First-principles data

Calculations on a surface W atom (bonded to 10 W, and to N of the adsorbate; 0.1 Å above the adsorbate-free surface's top heavy atom) beside intact adsorbed NF3 on bare W(110) slab (coverage 0.88 per nm²) with RPBE ΔSCF on r²SCAN+rVV10 geometries (remark: its lab check passed, but had no case like this; at best metastable, as a reacted form is lower) yield a core-level W 4f7/2 binding energy (from the Fermi level, calibrated to one measured line) of 31.19 eV and a core-level W 4f7/2 binding-energy shift (relative to the substrate's own line) of -0.20 eV.